Computed values

compound; symmetry; theory; remark; bulk modulus [GPa]; experiment
CaRuBN; P4/nmm, no. 129; PET-OMAD-S (machine-learned potential); -; 156; -
Ba2La2Zr3TiN10; I4mm; PET-MAD-S 1.6 (machine-learned potential); -; 135; -
Hg3CdSeSTe2; Pm, no. 6; Stillinger-Weber (force field); -; 48; -
BeCdSi2P4; I-4, no. 82; PET-OMat-S+D3(BJ) (machine-learned potential); -; 89; -
Fe5Pt2Pd2Ni; P4mm, no. 99; PBEsol; -; 214; -
W5Mo7; C2/m, no. 12; EAM (force field); -; 295; -
HfZr2SnO8; P-42m, no. 111; r2SCAN; -; 231; -
Sc2Zr3TiNb2C8; C2/m; PET-OMAD-S (machine-learned potential); -; 223; -
galena (PbS); Fm-3m; rev-vdW-DF2; -; 53; bulk modulus 52.8 GPa
RbNbI6; R-3, no. 148; r2SCAN; -; 9; -
MgTi2C; P63/mmc; PET-OMAD-S (machine-learned potential); -; 90; -
Cu2SiTe3; Cm, no. 8; r2SCAN; -; 58; -
NbNiAl2; P4/mmm; PBEsol; -; 163; -
Mg4ZnGa; P4/mmm; PET-OMat-S (machine-learned potential); -; 41; -
Mn2Ti3O8; C2/m, no. 12; MACE-MPA-0 (machine-learned potential); not the ground state; 149; -
Pt8CuAg; P4/m, no. 83; PBEsol; -; 255; -
La3NbBi5; P63/mcm; PET-OMat-S (machine-learned potential); -; 53; -
Hg2Zn3S2Te3; Imm2; Stillinger-Weber (force field); -; 67; -
ZrTi2In5; I4/mmm, no. 139; PET-OMat-S (machine-learned potential); -; 80; -
Pd3Rh4PtAg4; Cm, no. 8; MACE-MPA-0 (machine-learned potential); -; 148; -
LaZnNiGe2; I-4m2, no. 119; PBEsol; -; 106; -
Si3Ge2C3; C2; PET-OMAD-S+D3(BJ) (machine-learned potential); -; 158; -
Ga2Sn4BiAs; I-4, no. 82; SevenNet-l3i5 (machine-learned potential); -; 31; -
SnGe4STe2Se2; Pm, no. 6; PET-OMat-S (machine-learned potential); -; 16; -